Calculated properties

r²SCAN run on Ga2Ta6Ge9As (#5), (0 0 1) facet finished: work function = 4.39 eV
r²SCAN+rVV10 run on BaSrIr (P21/m), (20-1) surface finished: work function = 2.59 eV